Simulation summary

GaSb grown in a hydrogen ambient (10^−3 bar, 675 °C, anion share 0.85) with Zn at a doping level of 10^20.03 cm⁻³ and given a post-growth anneal at 400 °C by r2SCAN → log10 of the holes per cm³ 20.03, acceptor level 0.0106 eV, supersaturation -0.557 eV